(0001) surface of fluorinated α-Al2O3, 15.3 F atoms/nm², ligand transfer F* + SiCl4 → Cl* + SiFCl3, which hands Cl to a top Al atom (originally bonded to 3 O and 3 F), surface area of 1.37 nm² per cell / transition-state theory on HSE06-D3(BJ)//r²SCAN+rVV10 (remark: r2SCAN+rVV10 missed its lab check on barriers; a higher saddle may lie on the way; a surface atom is also pulled from its site) / log10 of the rate of passing over the activation barrier in s⁻¹ per available site, gas reactant at 1 Torr, 150 °C -32.5 / log10 of the rate of passing over the activation barrier in s⁻¹ per available site, gas reactant at 1 Torr, 250 °C -25.9 / log10 of the rate of passing over the activation barrier in s⁻¹ per available site, gas reactant at 1 Torr, 350 °C -21.4 / log10 of the unimolecular rate constant in s⁻¹ at 150 °C, adsorbed state to transition state -26.2 / log10 of the unimolecular rate constant in s⁻¹ at 250 °C, adsorbed state to transition state -18.8 / log10 of the unimolecular rate constant in s⁻¹ at 350 °C, adsorbed state to transition state -13.8
a single Cu adatom on Ru(0001) under 1.5% of biaxial compression / r²SCAN+rVV10 (remark: this method missed its lab check on metal adatoms) / adatom adsorption energy, E_ads = E(slab+atom) − E(slab) − E(atom) -3.618 eV
gas-phase dissociative ionization e⁻ + Al(NMe2)2 → Al(NMe2) + NMe2⁺ + 2 e⁻ / B2GP-PLYP-D3(BJ)//ωB97X-D3(BJ) (remark: not checked against measurements; a ground state's spin is unsure; the ion is taken intact, though it has a lower isomer) / reaction threshold energy from thermochemistry at 0 K 10.82 eV
monoclinic hafnia, (F(i)–F(O)) defect complex, charge +1, spin 1/2, on the O site with 3 Hf at a mean 2.08 Å, about C1 symmetry, nucleus: Hf with 7 O at 2.06 to 2.20 Å, 2.16 Å from the atom with the most spin / HSE (remark: a lower, rearranged state exists; the isotropic part lacks core polarization) / ¹⁷⁷Hf principal hyperfine coupling constant (smallest in magnitude) -17.8 MHz / intermediate-magnitude principal value of the ¹⁷⁷Hf hyperfine tensor -18.9 MHz / principal component of A(¹⁷⁷Hf) with the largest absolute value -20.7 MHz
AlAs(110) surface without adsorbates, reaction Ga (adatom) + Al (top layer) → Ga (top layer) + Al (adatom) (incorporation of an adatom), A = 1.36 nm² per surface cell / r²SCAN+rVV10 / Bader charge of the Ga atom (in the top layer) 0.37 e
amorphous multicomponent oxide with In, Ga and Zn cations in a mole ratio of 1:4:1, In atom (with a share of the trapped electrons; neighbours O at 2.10, 2.12, 2.16 and 2.35 Å; nearest metal Ga at 2.74 Å; 1.77 Å from the defect) at an O vacancy holding one H (charge -1; as H on metal; the missing O was bonded to 1 In and 2 Ga; nearest metals Ga at 1.7 Å, In at 1.8 Å, Ga at 2.3 Å, Ga at 3.2 Å and Ga at 3.3 Å) / HSE06 ΔSCF on r²SCAN geometries (remark: not checked against measurements; a learned potential made the glass; metals trap two of the electrons, and in HSE06 such forms are almost never as stable as charge +1; without the cell's charged background, about 0.2 eV higher per unit of positive charge) / indium 3d core-level binding energy minus its mean value in the film without defects -0.56 eV
isolated slab of 6 cation layers cut parallel to the (100) plane of β-Ga2O3 (space group C2/m), 2×1 slab with H2O adsorbed on both sides, 4 per 35 Å² on each, indexed to a 12.2 × 3.0 × 5.8 Å cell / PBEsol on r²SCAN+rVV10 geometries (remark: not checked against measurements) / energy relative to the bulk β (C2/m) phase and free H2O at 0 K -133.1 meV per cation
Cu2Al3 (P-3m1), r2SCAN structure / LAK + Boltzmann transport with a constant relaxation time (remark: the same calculation in r2SCAN missed its lab check on Hall coefficients for a constant mean free path) / 295 K ordinary Hall coeff. (low field, B along a, − for electrons, + for holes) 2.25 ×10⁻¹⁰ m³/C / RH (ordinary, B → 0, B ∥ c, T = 295 K, negative if electron-like) 1.74 ×10⁻¹⁰ m³/C / direction-averaged ordinary low-field Hall coefficient RH at 295 K (negative for electrons) 2.08 ×10⁻¹⁰ m³/C
metal-insulator-metal stack of monoclinic (010) HfO2 with (001) TiN electrodes and an additional oxygen dose of 3.7 × 10¹⁴ atoms/cm², Ti atom (bonded to 1 O at 2.00 Å and 5 N at 2.03 to 2.22 Å; in the electrode's outer plane) in a stack / r²SCAN ΔSCF (remark: atoms' shifts narrowly missed their lab check; one small model of the interface) / Ti 2p3/2 binding energy relative to the Fermi level, calibrated to one measured line 455.72 eV / XPS binding-energy shift of Ti 2p referenced to the average line in the electrode's interior 0.75 eV
La-substituted wurtzite AlN (8.33% cation-site substitution), (0001) layer under equibiaxial strain of -3%, one Al44La4N48 special quasi-random cell, domain-wall-free polarity inversion through the h-BN-like layered structure / GGA-PBEsol (remark: the same calculation in r2SCAN+rVV10 missed its lab check; real films switch at far lower fields) / intrinsic Ec from the steepest slope of the path (forward) 57.2 MV/cm / intrinsic Ec from the steepest slope of the path (backward) 54.3 MV/cm
Co(CH3N(CH2)CH2CH2N(CH3)CH3)/CoSi(100) (Co/Si-terminated) / rev-vdW-DF2 / net Bader charge of the adsorbate -0.08 e / work function shift on adsorption at 1 adsorbate per 1.17 nm² -1.63 eV / highest-frequency harmonic mode of the adsorbate 3028 cm⁻¹
Pca2_1 Hf0.5Zr0.5O2 (111) slab in vacuum (5 cation layers), spontaneous polarization along c, Hf and Zr on alternating atomic planes, 2:1 F-for-O exchange, 4 O replaced per 45 Å² of each surface / one-shot HSE06 on r²SCAN+rVV10 orbitals and geometries (remark: not checked against measurements; includes the effect of the field from its faces' net charge) / area-normalized excess energy ΔE/2A (average of both faces, relative to the crystal and free HF and H2O at 0 K) -0.773 J m-2 / ΔE vs. bulk m-phase (P21/c) and free HF and H2O at 0 K -152.9 meV per cation / reaction energy relative to the bare film per O replaced by 2 F, consuming HF and releasing H2O (negative if favorable) -1.465 eV
gaseous Ru(EtCp)(CO), name: carbonyl(ethylcyclopentadienyl)ruthenium / ωB97X-D3(BJ) / minimum center–ligand bond length r(Ru–C) 1.868 Å / longest centre–ligand distance r_max(Ru–C) 2.255 Å / C-Ru-EtCp angle 128 degrees
acetic acid adsorbed on fluorinated bixbyite Y2O3(111), with 3.1 bridging F per nm², coverage 0.52 per nm², intact / rev-vdW-DF2//r²SCAN+rVV10 (remark: not checked against measurements; at best metastable, as a reacted form is lower in r2SCAN+rVV10) / adsorption energy E_ads (negative = exothermic) -1.29 eV
gallium zinc oxide (amorphous, 1 Ga per 2 Zn), Zn atom (bonded to 4 O; 4.00 Å from the defect) at an O vacancy holding two H (charge 0; as two H on metals; the missing O was bonded to 2 Ga and 1 Zn; nearest metals Ga at 1.8 Å, Zn at 2.0 Å, Zn at 2.5 Å, Zn at 2.6 Å and Zn at 3.5 Å) / r²SCAN (remark: not checked against measurements; a learned potential made the glass; includes a lasting rearrangement of the glass; with the core hole its sign may differ) / initial-state zinc 1s core-electron binding energy minus its mean value in the film without defects -0.36 eV / initial-state Zn 1s core-level shift (CLS) from the same atom's binding energy in the pristine structure -0.64 eV
acid dissociation [Si(OH)3(H2O)2]⁺(aq) ⇌ [Si(OH)4](aq) + H2O + H⁺(aq) / ωB97M-V/SMD//B3LYP-D4 with no outer waters and a literature proton hydration energy (remark: this method missed its lab check; the method's mean absolute error on like measurements is 4.1 log units) / −log Ka at 25 °C -16.8 / standard reaction free energy ΔG° at 25 °C -96.0 kJ mol⁻¹
rock salt-type Al0.75Sc0.25N:In (2.08% of cations), fully relaxed, single Al35Sc12InN48 SQS / HSE06 on r²SCAN+rVV10 geometries (remark: not checked against measurements) / valence band edge relative to the wurtzite VBM, with levels aligned at the anions 1.07 eV / lowest unoccupied level relative to that of the wurtzite phase, aligned at the anions -0.70 eV
Mo (Im-3m), interstitial O at the 1/2⟨111⟩ edge dislocation, Burgers vector 1/2⟨111⟩, line along ⟨112⟩, glide plane (110), one defect per 7.7 Å of line / GGA-PBEsol / O nearest-neighbour distance in bulk 1.94 Å / Löwdin charge of O in the bulk -0.55 e
LaF3(0001) surface, reaction LaI2* + F* + SiI4(g) → LaI3* + SiFI3(g) at a top La atom (originally bonded to 9 F), surface area of 1.33 nm² per cell / ωB97M-V//r²SCAN+rVV10 (remark: not checked against measurements) / ΔE of ligand uptake -0.74 eV
MoSi2 (C11b structure) with Mo replaced by Ni at the (112)[1-10] STGB, solute coverage 2.44 atoms/nm² / PBEsol + Landauer transport (remark: the same calculation in r2SCAN missed its lab check on pure metals' clean boundaries; may not be converged; sensitive to the cell, as the crystal has few channels) / additional specific resistance due to the solute 14.4 fΩ m² / specific resistance 28.1 fΩ m² / mean electron reflection probability 80.3 % / G/A (Landauer) 0.02852 ×10¹⁵ S/m²
O-deficient, Ba-doped monoclinic ZrO2 (P21/c), 3.12% of cation sites holding Ba and 1.56% of O sites empty for charge neutrality, εxx = εyy = +3% referred to the polar phase's (111) plane, this phase's own lowest-energy orientation, one SQS realization, Zr31BaO63 / r²SCAN+rVV10 / Bader charge of Ba (average) 1.53 e / Bader charge of Zr (average) 2.67 e / Bader charge of O (average) -1.34 e
scission of CHC* into C2* and H* on Si-terminated MnP-type RhSi(011) (cell axes ordered b < a < c) / harmonic transition-state theory on rev-vdW-DF2 (remark: this method missed its lab check on barriers) / log10 of the rate constant of the forward reaction in s⁻¹ at 200 °C -4.6 / log10 of the rate constant of the forward reaction in s⁻¹ at 300 °C -1.4 / log10 of the rate constant of the forward reaction in s⁻¹ at 400 °C 0.8 / log10 of the backward rate constant in site⁻¹ s⁻¹ at 300 °C and unit coverages 5.2
the gas-phase reaction Bi(NCO)3 → Bi(NCO)2 + NCO / ωB97M-V//PBE0-D3(BJ) (remark: not checked against measurements) / bond dissociation enthalpy, ΔH_298 288.9 kJ mol⁻¹ / Gibbs free energy of reaction at 298 K and 1 bar 237 kJ mol⁻¹ / Gibbs free energy of reaction at 500 K and 1 bar 201 kJ mol⁻¹ / Gibbs free energy of reaction at 700 K and 1 bar 164 kJ mol⁻¹
S-doped InP (F-43m, 6.1×10²⁰ cm⁻³, 3.12% of P sites substituted), neutral dopant repeated periodically, cell clamped at the dopant-free r2SCAN+rVV10 lattice, SO coupling ignored / HSE06 on r²SCAN geometries (remark: not checked against measurements) / energy shift of the top of the valence band on doping, with the cores of the host atoms lined up -0.067 eV / unfolded weight at the valence band edge Ev 98 % / percentage contribution of sulfur to the valence band maximum (VBM) 1.2 % / doping-induced conduction band edge shift (aligned at the host cores) -0.145 eV / Bloch spectral weight of the CB edge 96 % / S character of the CBM 2.2 %
Pca2_1 ZrO2 (010) slab in vacuum (5 cation layers), without surface passivation, polar axis along [001] / PBEsol on r²SCAN+rVV10 geometries (remark: not checked against measurements) / E_rel of the parent crystal (reference: bulk monoclinic P21/c) 52.3 meV per cation
Sn single atom + V_S(top) in free-standing 1H-TaS2 monolayer, relaxed adsorption configuration, approached from below / rev-vdW-DF2 / Bader effective charge of Sn, positive for electron loss 0.96 e / Sn magnetic moment (Hirshfeld) 0.00 μ_B / total spin magnetic moment 0 μ_B / shortest Sn-S distance 2.60 Å / shortest Sn-Ta distance 3.18 Å
H2 on Cu(111) / rev-vdW-DF2 / ΔZPE of adsorption 0.02 eV / net Bader charge of the adsorbate -0.01 e / work function shift on adsorption at 1 adsorbate per 0.9 nm² -0.03 eV / highest-frequency harmonic mode of the adsorbate 4266 cm⁻¹
Ruddlesden-Popper Sr2ZrO4, (001) film at -2% biaxial strain, space group Pbca / LDA (remark: not checked against measurements) / E(strained) − E(stress-free) 16.4 meV per formula unit / average in-plane stress σ_avg (> 0 for tension) -1.3 GPa
hexagonal lanthana (P-3m1), indium interstitial migration, path: the lowest for long-range travel within one plane, charge +1 / r²SCAN (remark: a rival form or path lies close; not checked against measurements) / migration volume (positive if pressure raises the barrier) 19.9 Å³ / rate of change of the diffusion barrier with equibiaxial tensile strain in the (001) plane 189 meV/% / smallest signed change in migration barrier per unit tensile strain over all orientations, uniaxial stress along [100] -4 meV/% / upper limit over orientations of the slope of hopping barrier versus tensile strain, uniaxial loading along [100] 117 meV/%
amorphous SiBCN with 8% H (modelled as Si28B24N54C8H10), reaction Si-C + NH3 → Si-NH2 + H-C of one molecule with one Si-C bond, at one 1.88 Å bond picked as typical, with the attacked Si bonded to 3 N and 1 C, and the leaving C to 1 B and 3 Si at angles of 77°, 99° and 115° to the bond / r²SCAN on r²SCAN+rVV10 geometries (remark: not checked against measurements; the glass is a bond-switching model; other bonds change too; this glass's gap and easiest reactions may be those of defects; counted from a lower form of the glass) / ΔE(free molecule + empty glass → pre-reaction complex) -0.63 eV
Sm-doped polar orthorhombic ZrO2 (Pca2₁) with Sm on 6.25% of cation sites and charge-compensating vacancies on 1.56% of O sites, fully relaxed, one Zr30Sm2O63 SQS, lowest unconstrained polarization switching pathway found for 32 f.u. / r²SCAN+rVV10 (remark: 4f levels left out) / transition-state volume per cation 34.44 Å³ / computed band gap (at the transition state) 3.99 eV
rutile-structured TiO2 with Ti-site Te substitution (2 in 8 f.u.), one stress-free SQS cell, Cm symmetry, axes of ideal rutile with a ≤ b, monodomain, T = 0 K, fixed strain / r²SCAN+rVV10 with PBEsol's Born charges and ε∞ (remark: this method missed its lab check; a very soft mode makes the permittivity uncertain along one axis; the cell is polar, so this may be a frozen ferroelectric's response; undoped rutile TiO2 comes out much too soft) / smallest eigenvalue of the static dielectric tensor 82.4 / intermediate principal value of the static permittivity tensor 235 / static dielectric constant εs (largest principal component) 630